DFT results

According to PBE0-D3(BJ)//ωB97X-D3(BJ), the gas-phase dissociative ionization e⁻ + SnCl3(NEtMe) → SnCl3 + NEtMe⁺ (rearranged) + 2 e⁻ (remark: not checked against measurements) has a thermochemical threshold E_th(0 K) of 7.61 eV.

According to hybrid DFT (HSE06), B_i (intralayer) in free-standing monolayer 2H-WSe2 (remark: the same atoms are lower as another defect; such values missed their lab check) has a (+/0) CTL above the VBM of 0.69 eV, a (+/0) CTL below the CBM of 1.39 eV, a (+1/0) charge transition level relative to the vacuum level of -4.78 eV, a (0/-) CTL above the VBM of 1.26 eV, a (0/-) CTL below the CBM of 0.81 eV and a (0/-1) charge transition level relative to the vacuum level of -4.21 eV.

According to DFT (r2SCAN), an unsupported (111) film with a thickness of 0.62 nm, made of NiSi2 (nickel disilicide) (#225) (6 atomic planes, both surfaces ending in Si 0.78 Å above the adjacent Ni plane as cut, ordered Cl overlayer adsorbed on the upper surface at a coverage of 8 atoms nm⁻²) (remark: not checked against measurements) has an E_ads per Cl atom (vs. ½ Cl2, negative = exothermic, ZPE excluded) of -2.01 eV.

At the rev-vdW-DF2 level, the reaction CCHCHCC* → CCHCHC* + C* on Ru(10-11) (remark: not checked against measurements) shows a reaction energy E_rxn, non-interacting separate adsorbates of -1.15 eV.